Computed values

* hexagonal NbRu2 in P-6m2, hexagonal: DFT-r2SCAN volume 15 Å³ per atom
* Ba2Al3InSe4Te4 in Pm: PET-MAD-S 1.6 (machine-learned potential) volume 34 Å³ per atom
* trigonal K6O2S in P-31m, trigonal, under 1.5 GPa pressure: PBEsol0 volume 28 Å³ per atom
* BaCaAu2Ag2 in P-3m1: DFT-HSE06 volume 26 Å³ per atom